First-principles data

At the GGA-PBEsol level, the band of the Si-O stretch of OH bonded to Si (mixed with the bend of OH bonded to Si; motion of the slab's own bonds; 7 modes per cell) at the reacting site after the step O-MoOCl3* + NH3 → O-MoOCl2(NH2)* + HCl (earlier: MoOCl4 binds at O-H and loses Cl as HCl) on alpha-cristobalite SiO2 (101) surface carrying 4.9 × 10¹⁴ single silanols/cm² (A_cell = 1.6 nm²) (remark: not checked against measurements; the product may have lower forms; rough, from few k-points) shows a total in-plane IR intensity per cell (both components added) of 1400 km/mol.